Calculated properties

According to r2SCAN, rhombohedral Sc<sub>3</sub>Ni<sub>7</sub>Ga<sub>2</sub> (space group R-3m) has an imaginary part of the interband dielectric function at 3 eV of 12 and an imaginary part of the interband dielectric function at 5 eV of 6.7. At the r2SCAN level, triclinic CaAg(SO<sub>4</sub>)<sub>2</sub> (space group P-1) shows a largest local spin moment inside an integration sphere of 0.45 μ_B. According to r2SCAN, L12 LuAl<sub>3</sub> has a reflectivity at 450 nm of 61 %, a reflectivity at 550 nm of 62 %, a reflectivity at 633 nm of 60 % and a reflectivity at 650 nm of 60 %. According to r²SCAN shifted to the HSE06 gap, monoclinic Li<sub>2</sub>BaGeSeS<sub>3</sub> (space group Cm) has a real part of the refractive index for E ∥ b at 589 nm of 2.25, a real part of the refractive index at 589 nm with the electric field 17° off the a axis of 2.25 and a refractive index at 589 nm at 57° to the c axis of 2.29. At the r2SCAN level, tetragonal TbPdSb<sub>2</sub> (space group P4/nmm) shows a stiffness matrix element C<sub>11</sub> of 116 GPa, a stiffness matrix element C<sub>12</sub> of 49.9 GPa, a stiffness matrix element C<sub>13</sub> of 58.7 GPa, a stiffness matrix element C<sub>33</sub> of 110 GPa, a stiffness matrix element C<sub>44</sub> of 32.9 GPa and a stiffness matrix element C<sub>66</sub> of 30.5 GPa. According to r²SCAN+rVV10 shifted to the HSE06 gap, C12H12Br2MnN4O2 (space group C2/c) has a refractive index at 589 nm nearly normal to the ab plane of 1.79, a real part of the refractive index for E ∥ b at 589 nm of 1.89 and a real part of the refractive index at 589 nm with the electric field 3° off the a axis of 2.04. At the r2SCAN level, BaRhBN (space group P4/nmm) shows an unscreened Drude plasma frequency ħω_p of 3.90 eV, a smallest principal value of unscreened ħω_p of 0.71 eV, a lowest plasmon frequency of 20.83 eV, an α<sub>s</sub> (opaque sample) of 53 %, a visible light transmission (VLT) through a 10 nm film of 47 % and a width of the photon-energy range with hyperbolic dispersion of 1.02 eV. At the r2SCAN level, orthorhombic CaMnZr<sub>2</sub>N<sub>4</sub> (space group Cmcm) shows an average QTAIM atomic volume of Ca of 12.5 Å³, an average QTAIM atomic volume of Mn of 9.7 Å³, an average QTAIM atomic volume of Zr of 11.0 Å³ and an average QTAIM atomic volume of N of 14.6 Å³. According to r²SCAN+rVV10 shifted to the HSE06 gap, rhombohedral Cs<sub>2</sub>Rb<sub>2</sub>ZnAs<sub>2</sub> (space group R-3m) has a zero-frequency electronic refractive index of 2.28, a high-frequency dielectric constant of 5.22, a n(589 nm) of 2.80, a Δn(λ → ∞) of 0.417, a double refraction for 589 nm light of 0.709 and an optical absorption edge at 1 μm⁻¹ (direct transitions only) of 2.12 eV. According to r2SCAN, monoclinic Ag<sub>6</sub>CuS<sub>4</sub> (space group C2) has a formation enthalpy of -0.07 eV atom⁻¹. According to r²SCAN+rVV10, the 119Sn Mössbauer parameters of tetragonal AgMg<sub>2</sub>SnSe<sub>4</sub> (space group I-42m) has a Sn IS vs. CaSnO<sub>3</sub> or SnO<sub>2</sub> of 2.93 mm/s, a Sn quadrupole splitting of 0.23 mm/s, a V<sub>zz</sub>(Sn) of -2.77 ×10²¹ V/m² and a (V<sub>xx</sub> − V<sub>yy</sub>)/V<sub>zz</sub> at the Sn site of 0.00. At the r2SCAN level, rhombohedral Y<sub>4</sub>Ru<sub>2</sub>Zn (space group R-3m) shows a formation enthalpy of -0.31 eV atom⁻¹.